rev-vdW-DF2 predicts that (CH3)3CNH2 adsorbed on Ru(0001) precovered with 11.8 F per nm² (1.02 nm² cell) has a shortest bond from adsorbate N to surface Ru of 2.23 Å, a longest C-C bond length within the adsorbate of 1.54 Å and a C-N bond length within the adsorbate of 1.54 Å.
DFT (r2SCAN) gives a Ga atom (bonded to 5 O; 3.82 Å from the defect) at an O vacancy holding one H (charge -1; as H on metal; the missing O was bonded to 1 In and 2 Ga; nearest metals Ga at 1.8 Å, In at 2.1 Å, Ga at 2.1 Å, Ga at 3.4 Å and Ga at 3.6 Å) in amorphous In-Ga oxide (In:Ga = 1:5) (remark: not checked against measurements; a learned potential made the glass; metals trap two of the electrons, and in HSE06 such forms are almost never as stable as charge +1; without the cell's charged background, about 0.2 eV higher per unit of positive charge; with the core hole its sign may differ) an initial-state Ga 1s binding-energy shift (relative to its element's mean in the defect-free film) of -0.47 eV and an initial-state Ga 1s binding-energy shift (relative to the same atom without the defect) of 0.01 eV.
HSE06 + transition-state theory with a kT/h prefactor gives a Si dangling bond (backed by three C) near the interface of SiO2 on the polar faces of 4H-SiC (0.8 Å into the 4H-SiC from interface 1, the Si face, (0001), of 4H-SiC against SiO2, total charge 0, reaction: Si• + H2S → Si-SH + H) (remark: one path at one site in one model; more than one step, with one saddle converged; not checked against measurements) a log10 of the zero-point-corrected forward rate per second (at 125 °C) of -5.6 and a log10 of the zero-point-corrected forward rate per second (at 400 °C) of 2.2.
RPBE//rev-vdW-DF2 gives the reaction Al(N(CH3)3)* → Al* + N(CH3)3* on Rh(111) precovered with 9.9 AlCl per nm² (in-plane cell area 1.01 nm²) (remark: this method puts whole depositions too far uphill; the surface itself rearranges; the layer rearranges into a higher form than its reference, and a lower one may exist; an adsorbed state may be short-lived) a reaction energy (each species adsorbed separately) of -0.53 eV.
r2SCAN+rVV10 predicts that a free-standing (111) slab of polar orthorhombic (Pca21) HfO2 with 4 cation layers (polar axis along c, 4 H2O adsorbed on each surface and 1 H⁺ transferred from the positive to the negative surface per 45 Å² cell) (remark: not checked against measurements) has a change from the bulk in the spacing between cation layers 1 and 2 (counted from the polarization's positive face) of -0.4 % and a change from the bulk in the spacing between cation layers 2 and 3 (counted from the polarization's positive face) of -0.1 %.
ωB97X-D3(BJ) gives the ligand redistribution In(CH3)3(g) + TiCl4(g) → In(CH3)2Cl(g) + Ti(CH3)Cl3(g) a In-Cl distance (new bond in the first product) of 2.36 Å, a In-Cl Mayer bond order (new bond in the first product) of 0.92, a Hirshfeld charge on the In in the first product of 0.62 e, a Ti-C distance (new bond in the second product) of 2.01 Å, a Ti-C Mayer bond order (new bond in the second product) of 1.20 and a Hirshfeld charge on the Ti in the second product of 0.45 e.
harmonic transition-state theory on rev-vdW-DF2 gives the reaction Ir(Me-amd)(CO)2* → Ir(Me-amd)(CO)* + CO* on Ir(111) precovered with 5.0 C2H5 per nm² (1.61 nm² cell, Me-amd: N,N'-dimethylacetamidinate) (remark: this method missed its lab check on clean surfaces' barriers; may be too fast, as any rise to the separated fragments isn't counted) a log10 of the forward rate constant in s⁻¹ (200 °C) of 10.3, a log10 of the forward rate constant in s⁻¹ (300 °C) of 10.9, a log10 of the forward rate constant in s⁻¹ (400 °C) of 11.3 and a log10 of the reaction probability per collision from the gas (300 °C, if the layer doesn't block it) of -0.1.
r2SCAN molecular dynamics gives one impact of a neutral 25 eV Ar atom on α-cristobalite SiO2(101) with 4.9 OCH3 per nm² (incident along the normal, aimed at a point 0.1 Å from the highest Si atom, on a line that passes 1.24 Å from H 1.9 Å above the top and 1.33 Å from C 0.8 Å above the top, slab at 0 K) (remark: not checked against measurements; one trajectory, not a mean) an exit angle of the reflected Ar (from the normal) of 10 degrees and a scattering angle of the reflected Ar (from its incident direction) of 170 degrees.
RPBE on r2SCAN+rVV10 geometries predicts that the IrO2/o-Hf0.5Zr0.5O2/IrO2 stack in short circuit ((001)-oriented Pca2_1 film, O-terminated (100) electrodes) (8 cation planes thick, ordered alloy, rutile IrO2 strained to fit the film, abrupt single-domain model, polarization counted from cubic fluorite, with 1/2 O added and 1/2 H added for each outermost cation at its top interface) (remark: not checked against measurements) has an energy difference between the polarities (polarized up minus down) of -0.74 J/m².
DD-PBE0 + transition-state theory with r2SCAN prefactors predicts that interstitial H in amorphous In-Si-Zn-O with an In:Si:Zn atomic ratio of 3:1:2 (realization no. 5 of the 145-atom cell) (remark: a learned potential made the glass; the activation energy is too high, to judge by measurements on In-Ga-Zn oxides) has an activation energy of the defect's diffusivity (charge +1, 100 to 400 °C) of 1.17 eV and a log10 of the diffusivity's Arrhenius prefactor in cm²/s (charge +1, 100 to 400 °C) of -1.4.
PBEsol ΔSCF on r2SCAN+rVV10 geometries predicts that a C atom (in C2H5; bonded to 2 H and C, and to Zr of the surface; C-C 1.53 Å, C-surface Zr 2.39 Å) of the adsorbed product of the step ZnEt* → Zn* + Et* (earlier: ZnEt2 dissociates at its bond to Et) on clean m-ZrO2(-111) (coverage = 0.75/nm2) (remark: its lab check passed, but had no case like this; the product may have lower forms) has a core-level C 1s binding energy (from the vacuum level of the adsorbate-free surface, calibrated to one measured line) of 288.25 eV.
r2SCAN+rVV10 on r2SCAN geometries gives decohesion at a (100) layer of antimony atoms substituting for silicon in Si [#227] (1 Sb per 4 primitive in-plane unit cells (planar density 1.69 × 10¹⁴ cm⁻²), electrically neutral cell, fracture plane between layers initially 1.36 Å apart) (remark: not checked against measurements) a change in the rigid work of separation per Sb atom (from the pure crystal's) of -3.05 eV, a peak traction (in rigid separation, estimated at r2SCAN's peak opening) of 31.8 GPa and a relative change in the peak traction (from the pure crystal's, estimated at r2SCAN's peak opening) of -6.2 %.
HSE06-D3(BJ)//r2SCAN+rVV10 predicts that the etch step (*N)2Si(OH)2 + H2O(g) + H2O(g) → (*N)Si(OH)3 + *NH + H2O(g) (H2O breaking the Si-N back bond, with a second H2O as the proton's relay; once the site has reacted with 1 H2O; the site also has a dative bond to *NH2) on β-Si3N4(0001) with OH and NH coverages of 6.0 and 6.0 nm⁻² (simulation cell of 1.50 nm²) (remark: r2SCAN+rVV10 missed its lab check on barriers; a better way to the gas may need less; a higher saddle may lie on the way; includes the relief of any strain from the step before; the saddle covers only part of the step; the surface is metastable, as it has a lower form) has an overall barrier (largest rise from any state to a later one, desorption included) of 1.45 eV.
HSE06 on r2SCAN geometries gives a Ga atom (bonded to 4 O at 1.84 to 1.89 Å) in amorphous GaZnO_x (Ga/Zn = 1/2) (defect-free quenched configuration #4) (remark: such values missed their lab check; a learned potential made the glass; the sign means little, as η is near 1) a quadrupole coupling C_Q of ⁷¹Ga of 12.5 MHz.
r2SCAN+rVV10 gives wz-AlN:Mg,Hf with 8.33% Mg and 8.33% Hf as percentages of all cation sites ((0001)-oriented film at 0% epitaxial strain, biaxial, one Al40Mg4Hf4N48 special quasirandom structure, uniform switching through the hexagonal layered (h-BN-type) phase) (remark: this method missed its lab check; real films switch at far lower fields) an intrinsic coercive field from the path's steepest slope (forward) of 29.6 MV/cm and an intrinsic coercive field from the path's steepest slope (backward) of 28.8 MV/cm.
DFT (r2SCAN) predicts that a Zn atom (bonded to 5 O; 3.06 Å from the defect) at interstitial H (charge -1; as a hydroxyl; nearest metals Zn at 2.3 Å, Zn at 2.3 Å, Zn at 2.4 Å, Zn at 2.6 Å and Zn at 2.9 Å) in amorphous Ga-Zn oxide (Ga:Zn = 1:5) (remark: such values missed their lab check; a learned potential made the glass; it may ionize in a larger cell; metals trap two of the electrons, and in HSE06 such forms are almost never as stable as charge +1; includes a lasting rearrangement of the glass; the sign means little, as η is near 1) has a quadrupole coupling C_Q of ⁶⁷Zn of 8.4 MHz and a field-gradient asymmetry η of 1.
LC-ωPBE-D3(BJ)/SMD//B3LYP-D4 predicts that OH⁻-induced splitting of the Zr–N bond in the oxidized zirconium nitride surface model ZrF3-NH2 under aqueous conditions (explicit solvation by 3 extra waters, 1 molar etchant, hydrolytic mechanism) (remark: this method missed its lab check; the metal has fewer neighbors than in many solids, so may react far more easily than its film; the metal may hold too few waters; ωB97M-V's barriers on metals are below measured ones) has a Gibbs energy barrier at 25 °C (largest rise from the reactants or any minimum reached first) of 50.4 kJ/mol and a log10 of the Eyring rate per bond in s⁻¹ (25 °C, 1 mol/L of etchant) of 4.0.
rev-vdW-DF2 gives the elementary step Rh(CH2CHCH2)(CO)2* → Rh(CH2CHCH)(CO)2* + H* on the Rh-precovered (20.2 per nm²) Si-terminated RhSi(011) surface of MnP type, axes b < a < c (in-plane cell area 1.58 nm²) (remark: this method missed its lab check on clean surfaces' barriers; the barrier may be too high, as the path starts above the reactants' lowest state) an energy of the transition state relative to the gas-phase reactant of -3.68 eV.
DD-r2SCAN gives C on O's site in hexagonal La2O3 [P-3m1] (net spin 2 μB at charge +2 and 1 μB at charge +1) (remark: one charge is never the lowest (negative U)) a mass-weighted displacement ΔQ between the charge states (+2/+1) of 3.17 amu^½ Å and a largest displacement of an atom between the charge states (+2/+1) of 0.28 Å.
DFT (r2SCAN) gives ordered Pt-for-W substitution (1 per 16 W sites) in W [#229] (charge-neutral W15Pt cell with Pm-3m symmetry, uniaxial tensile loading along [100], all other stress components relaxed to zero) (remark: not checked against measurements; earlier instabilities weren't tested) an ideal tensile strength (first peak of the true stress) of 23.3 GPa, an engineering tensile strain at the peak stress of 15 % and a change in the ideal tensile strength from the pure host's of -27.8 %.
HSE06 on r2SCAN geometries predicts that an In atom (with a share of the trapped electrons; neighbours O at 2.14, 2.17, 2.22 and 2.37 Å; nearest metal Zn at 2.55 Å; 3.0 Å from the defect) at an O vacancy holding one H (charge -1; as H on metal; the missing O was bonded to 4 Zn; nearest metals Zn at 1.9 Å, Zn at 1.9 Å, Zn at 2.0 Å, Zn at 2.5 Å and In at 3.0 Å) in amorphous InZnO_x (In/Zn = 1/5) (remark: such values missed their lab check, which had only other elements; a learned potential made the glass; it may ionize in a larger cell; metals trap two of the electrons, and in HSE06 such forms are almost never as stable as charge +1) has a quadrupole coupling C_Q of ¹¹⁵In of -323 MHz and a field-gradient asymmetry η of 0.31.
DFT (r2SCAN) gives cleavage on the (01-12) plane of Y [P63/mmc] (cut between atomic planes 1.42 Å apart) (remark: a lower, probably false magnetic state was set aside) a rigid separation energy (at a rigid opening of 1.05 Å) of 0.696 J/m², a rigid separation energy (at a rigid opening of 1.4 Å) of 1.001 J/m², a rigid separation energy (at a rigid opening of 1.9 Å) of 1.385 J/m², a rigid separation energy (at a rigid opening of 2.6 Å) of 1.779 J/m², a rigid separation energy (at a rigid opening of 3.6 Å) of 2.089 J/m² and a rigid separation energy (rigidly separated, far apart) of 2.276 J/m².
rev-vdW-DF2 predicts that Si2H6* → SiH3SiH2* + H* on Si-terminated TaSi2(10-12) with 11.8 Si/nm² preadsorbed (in-plane cell area 1.53 nm²) (remark: not checked against measurements) has a reaction energy (each species adsorbed separately) of -1.18 eV.
rev-vdW-DF2//r2SCAN+rVV10 predicts that the reaction 1/2 Cl2(g) → Cl(surface) on initially bare InP(110), after adsorbing 2.7 Cl per nm² (1.47 nm² cell) (remark: r2SCAN+rVV10 missed its lab check on metals; a rebuilt layer, which a real surface needn't reach) has a mean reaction energy (from zero up to this coverage) of -1.88 eV and a mean reaction energy (from 1.4 per nm² up to this coverage) of -2.06 eV.